Compound, Space group, Theory, RPA reaction energy for release of solid As [eV per As atom]
wurtzite GaAs, P63mc, the RPA on a reaction (on r2SCAN's orbitals), 0.86